- fcc Al symmetric tilt Σ5 (310)/[001] GB with Cu solute, areal solute density 1/1.01 nm⁻²: PBEsol (remark: the same calculation in r2SCAN missed its lab check) minimum segregation energy over all sites, relative to a substitutional site in bulk Al (negative if bound) -0.50 eV